Computed values

According to LDA, Si2WZr3 (No. 42) (remark: doubtful: it includes the strain energy of another functional's geometry) has a formation energy from the elements of -0.65 eV per atom.